Within r2SCAN+U, a pseudobrookite iron(III) titanate(011) slab (remark: may be polar) is found to have a specific surface energy of 1.23 J m-2.